First-principles data

monoclinic gallium oxide, Ca–Si defect pair (Ca_Ga–Si_Ga), charge 0, on the Ga site with 6 O at 1.94 to 2.07 Å and the Ga site with 4 O at 1.84 to 1.87 Å, atom: Ca with 6 O at 2.20 to 2.30 Å, part of the defect | PBEsol ΔSCF on r2SCAN geometries (remark: such values missed their lab check, which had only other elements) | Ca 2p BE shift referenced to the calcium-on-gallium defect with charge -1 0.55 eV
monoclinic HfO2 (space group P21/c), Ca on Hf's site next to Nb on Hf's site, charge -1, atom: Ca with 7 O at 2.20 to 2.39 Å, part of the defect | HSE06 ΔSCF on r2SCAN geometries (remark: such values missed their lab check, which had only other elements) | Ca 2p BE shift referenced to the calcium-on-hafnium defect with charge -2 0.39 eV
monoclinic ZrO2 (space group P21/c), Ca on Zr's site next to Si on Zr's site, charge -2, atom: Ca with 7 O at 2.20 to 2.43 Å, part of the defect | PBEsol ΔSCF on r2SCAN geometries (remark: such values missed their lab check, which had only other elements) | Ca 2p BE shift referenced to the calcium-on-zirconium defect with charge -2 0.45 eV